DFT results

CaTi3N4 [R-3m], wavelength: 555, thickness: 200
functional: DFT-PBEsol
minimum plasma energy over polarizations: 3.43 eV
intermediate principal plasma energy normalized to the largest: 1
R at 555 nm: 19 %
Q_LSP (−ε′/ε″) at 555 nm: 0.00
L* value: 52
CIE a*: 3

magnesium titanium nitride (Mg₂Ti₅N₇) [C2/m]
functional: DFT (r2SCAN)
minimum plasma energy over polarizations: 2.94 eV
intermediate principal plasma energy normalized to the largest: 0.93
fraction of incident solar radiation absorbed by a flat surface: 52 %
visible light transmittance of a film 10 nm thick: 69 %
Q_LSP (−ε′/ε″) at 633 nm: 0.00
R at 633 nm: 20 %

Na5Li2Te2 [P4/nmm]
functional: DFT (r2SCAN)
minimum plasma energy over polarizations: 0.13 eV
intermediate principal plasma energy normalized to the largest: 1
fraction of incident solar radiation absorbed by a flat surface: 48 %
visible light transmittance of a film 10 nm thick: 93 %
Q_LSP (−ε′/ε″) at 800 nm: 7.19
R at 800 nm: 86 %

Rb3O [P63/mcm]
functional: DFT (r2SCAN)
minimum plasma energy over polarizations: 1.72 eV
intermediate principal plasma energy normalized to the largest: 0.72
fraction of incident solar radiation absorbed by a flat surface: 75 %
visible light transmittance of a film 10 nm thick: 87 %
Q_LSP (−ε′/ε″) at 633 nm: 0.00
R at 633 nm: 17 %

barium niobium oxide (Ba₂NbO₄) [I4/mmm]
functional: DFT (r2SCAN)
minimum plasma energy over polarizations: 0.47 eV
intermediate principal plasma energy normalized to the largest: 1
fraction of incident solar radiation absorbed by a flat surface: 70 %
visible light transmittance of a film 10 nm thick: 96 %
Q_LSP (−ε′/ε″) at 633 nm: 0.00
R at 633 nm: 5 %

neodymium thorium boride (Nd₇ThB₄₈) [P4/mmm]
functional: DFT (r2SCAN)
minimum plasma energy over polarizations: 4.28 eV
intermediate principal plasma energy normalized to the largest: 1
fraction of incident solar radiation absorbed by a flat surface: 42 %
visible light transmittance of a film 200 nm thick: 6 %
Q_LSP (−ε′/ε″) at 555 nm: 0.00
R at 555 nm: 12 %

calcium thorium phosphide (CaTh₄P₅) [I4/m]
functional: DFT (r2SCAN)
minimum plasma energy over polarizations: 3.86 eV
intermediate principal plasma energy normalized to the largest: 0.81
fraction of incident solar radiation absorbed by a flat surface: 58 %
visible light transmittance of a film 200 nm thick: 3 %
Q_LSP (−ε′/ε″) at 555 nm: 0.00
R at 555 nm: 29 %

AgAlCdCuSe₄ [I4̄]
functional: r2SCAN+rVV10
minimum plasma energy over polarizations: 2.07 eV
intermediate principal plasma energy normalized to the largest: 1
fraction of incident solar radiation absorbed by a flat surface: 74 %
visible light transmittance of a film 10 nm thick: 89 %
Q_LSP (−ε′/ε″) at 1064 nm: 0.96
R at 1064 nm: 49 %